Calculated properties

Ni3Si4 (C2/m), (001) face, d_slab = 17.9 Å
functional: HSE06
near-Fermi-level density of states (DOS, window half-width ≈ 0.2 eV): 0.224 states/eV per atom

HfVF6 (Fm-3m)
functional: PBEsol+DMFT
largest screened d-shell local moment in the paramagnetic phase: 2.958 Bohr magnetons
largest instantaneous d-shell magnetic moment: 2.985 Bohr magnetons